Calculated properties

r2SCAN gives the (001) surface of MgB2C4 in C2/c a work function of 3.50 eV. r2SCAN gives a (100) slab of CsRb₂As in No. 225 a work function of 1.69 eV. r2SCAN gives a (102) slab of MnIrAl₂ in No. 123 a work function of 4.62 eV. r2SCAN gives a (101̄1) slab of Y₂Fe₁₄Co₃ in No. 166 a work function of 3.84 eV. r2SCAN gives a (011) slab of VMo in No. 74 a work function of 3.84 eV. r2SCAN gives the (010) surface of Pd8AuAl2 in C2/m a work function of 4.80 eV. PBEsol gives a (110) slab of Fe₅Si₃ in No. 140 a work function of 4.89 eV. r2SCAN gives a (111) slab of ScMnAu₄ in No. 123 a work function of 4.16 eV. r2SCAN+U predicts that a (100) slab of SrCu₂Ni₂F₁₂ in No. 201 has a work function of 7.66 eV. r2SCAN gives a (131) slab of Hf₃Se in No. 63 a work function of 3.80 eV. r2SCAN predicts that a (110) slab of MnFeCo in No. 63 has a work function of 4.01 eV. r2SCAN predicts that a (201̄) slab of V₃SnSb₂ in No. 11 has a work function of 3.96 eV.